Simulation summary

## the reaction Si(CH3)2(N(C(CH3)(NCH3))(CH3))* → Me-amd* + Si(CH3)2* on Ru(0001), Me-amd: N,N'-dimethylacetamidinate
r2SCAN+rVV10//rev-vdW-DF2 results
remark: the same calculation in rev-vdW-DF2 missed its lab check
forward barrier Ea,fwd, referenced to the adsorbed reactant: 0.40 eV

## dissociation of adsorbed cyclo[CH(O)CHCHCHCHCH] into adsorbed C6H6 and O on the Ir(211) surface
r2SCAN+rVV10//rev-vdW-DF2 results
remark: the same calculation in rev-vdW-DF2 missed its lab check
forward barrier Ea,fwd, referenced to the adsorbed reactant: 1.07 eV

## reaction Mo(N(CH3)2)2* → Mo(N(CH3)2)* + N(CH3)2* on Si-terminated hexagonal MoSi2(10-11)
r2SCAN+rVV10//rev-vdW-DF2 results
remark: the same calculation in rev-vdW-DF2 missed its lab check; only an estimate, as no saddle converged
forward barrier Ea,fwd, referenced to the adsorbed reactant: 0.40 eV

## CH3NCH2(ads) → CH3NCH(ads) + H(ads) on Al-terminated θ-phase CuAl2(001)
optB88-vdW//rev-vdW-DF2 results
remark: the same calculation in rev-vdW-DF2 missed its lab check
forward barrier Ea,fwd, referenced to the adsorbed reactant: 1.22 eV
ETS relative to the gas-phase reactant: -1.23 eV

## the reaction Rh(cod)(Cp)* → Rh(cod)* + (Cp)* on Rh(111) precovered with 5.1 H per nm², 1.57 nm² cell, cod: 1,5-cyclooctadiene
RPBE//rev-vdW-DF2 results
remark: the path may rise further; only an estimate, as no saddle converged; the reactant is unbound in this method, so this means little
forward barrier Ea,fwd, referenced to the adsorbed reactant: 0.91 eV

## CH2CCH2* → CH2CCH* + H* on Mo(321)
optB88-vdW//rev-vdW-DF2 results
remark: the same calculation in rev-vdW-DF2 missed its lab check
forward barrier Ea,fwd, referenced to the adsorbed reactant: 0.40 eV
ETS relative to the gas-phase reactant: -2.40 eV

## elementary step CH2C* → CH2* + C* on the Si-terminated (111) surface of C54-TiSi2
RPBE//rev-vdW-DF2 results
forward barrier Ea,fwd, referenced to the adsorbed reactant: 1.29 eV